Simulation summary

HSEsol gives FeOCl (Pmmn) a single-crystal elastic constant C33 of 5.9 GPa, a single-crystal elastic constant C44 of 2.2 GPa and a single-crystal elastic constant C66 of 58.2 GPa.

PBE+D3 predicts that CrOCl (Pmmn) has a single-crystal elastic constant C33 of 27.2 GPa, a single-crystal elastic constant C44 of 11.5 GPa and a single-crystal elastic constant C66 of 43.9 GPa.

B3LYP gives rock salt YbS a single-crystal elastic constant C33 of 126 GPa, a single-crystal elastic constant C44 of 35.9 GPa and a single-crystal elastic constant C66 of 35.9 GPa.

AM05 predicts that CdSb (Pbca) has a single-crystal elastic constant C33 of 71.0 GPa, a single-crystal elastic constant C44 of 13.4 GPa and a single-crystal elastic constant C66 of 21.0 GPa.

HSEsol gives wolframite-type MgWO4 a single-crystal elastic constant C33 of 308 GPa, a single-crystal elastic constant C44 of 81.8 GPa and a single-crystal elastic constant C66 of 48.3 GPa.

SCAN predicts that Mo has a single-crystal elastic constant C33 of 504 GPa, a single-crystal elastic constant C44 of 107 GPa and a single-crystal elastic constant C66 of 107 GPa. Experiment gives it a C44 of 109 GPa (single crystal, 293 K).

PBE+D3 predicts that RbCaF3 (Pm-3m) has a single-crystal elastic constant C33 of 108 GPa, a single-crystal elastic constant C44 of 20.1 GPa and a single-crystal elastic constant C66 of 20.1 GPa.

r2SCAN0 gives Ca2CuO3 (Immm) a single-crystal elastic constant C33 of 288 GPa, a single-crystal elastic constant C44 of 126 GPa and a single-crystal elastic constant C66 of 45.3 GPa.

r2SCAN+D4 gives CaZn2 (Imma) a single-crystal elastic constant C33 of 75.5 GPa, a single-crystal elastic constant C44 of 24.6 GPa and a single-crystal elastic constant C66 of 18.5 GPa.

HSE06 predicts that K2Hg(CN)4 (Fd-3m) has a single-crystal elastic constant C33 of 22.1 GPa, a single-crystal elastic constant C44 of 3.0 GPa and a single-crystal elastic constant C66 of 3.0 GPa.

LAK predicts that Mo2N (I41/amd) has a single-crystal elastic constant C33 of 410 GPa, a single-crystal elastic constant C44 of 38.1 GPa and a single-crystal elastic constant C66 of 159 GPa.

PBE0 gives zircon GdVO4 a single-crystal elastic constant C33 of 318 GPa, a single-crystal elastic constant C44 of 47.0 GPa and a single-crystal elastic constant C66 of 15.4 GPa.